monoclinic AlNbO4 (space group C2/m); derived from first-order quasi-harmonic phonons in HSE06 (with r²SCAN's k-mesh correction); mismatch between 5 × 10⁻⁶/K and the mean linear thermal expansion from 300 to 1000 K by HSE06: 0.01 10⁻⁶/K